Simulation summary

- ScPd14Zn (P4/mmm): PBEsol near-Fermi-level density of states (DOS, window half-width ≈ 0.4 eV) 1.119 states/eV per atom